Simulation summary

Task: estimate the hybrid DFT (HSE06) result for a near-interface Si dangling bond (two O and one Ge back-bonds) at SiO₂/Ge(001) (1.1 Å into the amorphous SiO2 from interface 2, total charge 0, reaction: Si• + H2 → Si-H + H) (remark: one path at one site in one model; the dangling bond's spin starts on another atom; the bonds that change differ from those named; this method missed its lab check).
Answer: E(separated products) − E(separated reactants) 0.77 eV

Q: What does r2SCAN+rVV10 give for a Si dangling-bond defect with one Si-O and two Si-Si back bonds near the interface between the HfO₂/SiO₂ gate dielectric and Si(001) (model 2) (0.5 Å into the Si from interface 1, the upper (001) face of Si against SiO2, total charge 0, reaction: Si• + H2 → Si-H + H) (remark: one path at one site in one model; the same calculation in HSE06 missed its lab check)?
A: The E(separated products) − E(separated reactants) is 0.99 eV.

Q: What does hybrid DFT (HSE06) give for a near-interface Si dangling bond backed by three C, SiO₂ on the polar faces of 4H-SiC, model 3 (0.6 Å into the 4H-SiC from interface 1, the Si face, (0001), of 4H-SiC against SiO2, total charge 0, reaction: Si• + H2 → Si-H + H) (remark: one path at one site in one model; this method missed its lab check)?
A: The E(separated products) − E(separated reactants) is 0.66 eV.